Q: What does r2SCAN+rVV10, harmonic give for RaAg2GeS4 (space group I-42m)?
A: The min. cell-doubling phonon freq. (r2SCAN, imaginary as negative) is 20 cm⁻¹, the largest vibrational wavenumber at the Brillouin-zone centre (r2SCAN, LO shift omitted) is 391 cm⁻¹, the lowest Γ-point optical phonon frequency (r2SCAN, negative if imaginary) is 7 cm⁻¹ and the highest phonon frequency calculated with r2SCAN is 411 cm⁻¹.

Task: estimate the r2SCAN, harmonic result for ordered Mg0.2Zn0.8Se (space group P3m1).
Answer: min. cell-doubling phonon freq. (r2SCAN, imaginary as negative) 10 cm⁻¹ and ratio of the upper to the lower edge of the first phononic band gap (r2SCAN, 1 if gapless) 1.178

Q: What does r2SCAN+rVV10, harmonic give for ordered Mg0.5Zn0.5Te (space group Pmn21)?
A: The min. cell-doubling phonon freq. (r2SCAN, imaginary as negative) is 24 cm⁻¹, the largest vibrational wavenumber at the Brillouin-zone centre (r2SCAN, LO shift omitted) is 278 cm⁻¹, the lowest Γ-point optical phonon frequency (r2SCAN, negative if imaginary) is 46 cm⁻¹, the average phonon frequency (r2SCAN) is 144 cm⁻¹, the r2SCAN ZPE is 26.8 meV/atom and the upper-to-lower edge frequency ratio of the lowest phonon band gap (r2SCAN, 1 if no gap) is 1.22.

Task: estimate the r2SCAN+rVV10, harmonic result for La4ZnTe3 (space group Cmmm).
Answer: min. cell-doubling phonon freq. (r2SCAN, imaginary as negative) 34 cm⁻¹, largest vibrational wavenumber at the Brillouin-zone centre (r2SCAN, LO shift omitted) 159 cm⁻¹, lowest Γ-point optical phonon frequency (r2SCAN, negative if imaginary) 56 cm⁻¹, average phonon frequency (r2SCAN) 103 cm⁻¹, r2SCAN ZPE 19.2 meV/atom and upper-to-lower edge frequency ratio of the lowest phonon band gap (r2SCAN, 1 if no gap) 1

Task: estimate the r2SCAN+rVV10, harmonic result for Th4C3 (space group R-3m).
Answer: min. cell-doubling phonon freq. (r2SCAN, imaginary as negative) -5 cm⁻¹, largest vibrational wavenumber at the Brillouin-zone centre (r2SCAN, LO shift omitted) 447 cm⁻¹, lowest Γ-point optical phonon frequency (r2SCAN, negative if imaginary) 40 cm⁻¹ and highest phonon frequency calculated with r2SCAN 447 cm⁻¹

Task: estimate the r2SCAN+rVV10, harmonic result for ZnAlSbTe (space group R3m).
Answer: min. cell-doubling phonon freq. (r2SCAN, imaginary as negative) 37 cm⁻¹, largest vibrational wavenumber at the Brillouin-zone centre (r2SCAN, LO shift omitted) 324 cm⁻¹, lowest Γ-point optical phonon frequency (r2SCAN, negative if imaginary) 47 cm⁻¹, average phonon frequency (r2SCAN) 164 cm⁻¹, r2SCAN ZPE 30.5 meV/atom and upper-to-lower edge frequency ratio of the lowest phonon band gap (r2SCAN, 1 if no gap) 1.1

Task: estimate the r2SCAN+rVV10, harmonic result for Mg2GeS4 (space group Pnma).
Answer: min. cell-doubling phonon freq. (r2SCAN, imaginary as negative) 40 cm⁻¹, largest vibrational wavenumber at the Brillouin-zone centre (r2SCAN, LO shift omitted) 433 cm⁻¹, lowest Γ-point optical phonon frequency (r2SCAN, negative if imaginary) 63 cm⁻¹, average phonon frequency (r2SCAN) 239 cm⁻¹, r2SCAN ZPE 44.5 meV/atom and upper-to-lower edge frequency ratio of the lowest phonon band gap (r2SCAN, 1 if no gap) 1.06

Task: estimate the r2SCAN+rVV10, harmonic result for Y2Sn3Sb (space group I41/amd).
Answer: min. cell-doubling phonon freq. (r2SCAN, imaginary as negative) 24 cm⁻¹, largest vibrational wavenumber at the Brillouin-zone centre (r2SCAN, LO shift omitted) 184 cm⁻¹, lowest Γ-point optical phonon frequency (r2SCAN, negative if imaginary) 45 cm⁻¹, average phonon frequency (r2SCAN) 116 cm⁻¹, r2SCAN ZPE 21.6 meV/atom and upper-to-lower edge frequency ratio of the lowest phonon band gap (r2SCAN, 1 if no gap) 1

Task: estimate the r2SCAN+rVV10, harmonic result for Ag3Te2 (space group P-421m).
Answer: min. cell-doubling phonon freq. (r2SCAN, imaginary as negative) 26 cm⁻¹, largest vibrational wavenumber at the Brillouin-zone centre (r2SCAN, LO shift omitted) 159 cm⁻¹, lowest Γ-point optical phonon frequency (r2SCAN, negative if imaginary) 40 cm⁻¹, average phonon frequency (r2SCAN) 94 cm⁻¹, r2SCAN ZPE 17.4 meV/atom and upper-to-lower edge frequency ratio of the lowest phonon band gap (r2SCAN, 1 if no gap) 1

Q: What does r2SCAN+rVV10, harmonic give for MgZn2Te3 (space group Cc)?
A: The min. cell-doubling phonon freq. (r2SCAN, imaginary as negative) is 33 cm⁻¹, the largest vibrational wavenumber at the Brillouin-zone centre (r2SCAN, LO shift omitted) is 267 cm⁻¹, the lowest Γ-point optical phonon frequency (r2SCAN, negative if imaginary) is 41 cm⁻¹, the average phonon frequency (r2SCAN) is 139 cm⁻¹, the r2SCAN ZPE is 25.8 meV/atom and the upper-to-lower edge frequency ratio of the lowest phonon band gap (r2SCAN, 1 if no gap) is 1.2.

Task: estimate the r2SCAN+rVV10, harmonic result for La2AsI2 (space group P-3m1).
Answer: min. cell-doubling phonon freq. (r2SCAN, imaginary as negative) 13 cm⁻¹, largest vibrational wavenumber at the Brillouin-zone centre (r2SCAN, LO shift omitted) 184 cm⁻¹, lowest Γ-point optical phonon frequency (r2SCAN, negative if imaginary) 56 cm⁻¹, average phonon frequency (r2SCAN) 104 cm⁻¹, r2SCAN ZPE 19.3 meV/atom and upper-to-lower edge frequency ratio of the lowest phonon band gap (r2SCAN, 1 if no gap) 1

Q: What does r2SCAN+rVV10, harmonic give for KAg2SbSe4 (space group Ama2)?
A: The min. cell-doubling phonon freq. (r2SCAN, imaginary as negative) is -25 cm⁻¹, the largest vibrational wavenumber at the Brillouin-zone centre (r2SCAN, LO shift omitted) is 248 cm⁻¹, the lowest Γ-point optical phonon frequency (r2SCAN, negative if imaginary) is -20 cm⁻¹ and the highest phonon frequency calculated with r2SCAN is 251 cm⁻¹.

Task: estimate the r2SCAN+rVV10, harmonic result for Sr3Zn2Bi4 (space group C2/m).
Answer: min. cell-doubling phonon freq. (r2SCAN, imaginary as negative) 25 cm⁻¹, largest vibrational wavenumber at the Brillouin-zone centre (r2SCAN, LO shift omitted) 150 cm⁻¹, lowest Γ-point optical phonon frequency (r2SCAN, negative if imaginary) 38 cm⁻¹, average phonon frequency (r2SCAN) 90 cm⁻¹, r2SCAN ZPE 16.8 meV/atom and upper-to-lower edge frequency ratio of the lowest phonon band gap (r2SCAN, 1 if no gap) 1

Task: estimate the r2SCAN+rVV10, harmonic result for CuPt-ordered InSb0.5As0.5 (space group R3m).
Answer: min. cell-doubling phonon freq. (r2SCAN, imaginary as negative) 29 cm⁻¹, largest vibrational wavenumber at the Brillouin-zone centre (r2SCAN, LO shift omitted) 208 cm⁻¹, lowest Γ-point optical phonon frequency (r2SCAN, negative if imaginary) 36 cm⁻¹, average phonon frequency (r2SCAN) 130 cm⁻¹, r2SCAN ZPE 24.3 meV/atom and upper-to-lower edge frequency ratio of the lowest phonon band gap (r2SCAN, 1 if no gap) 1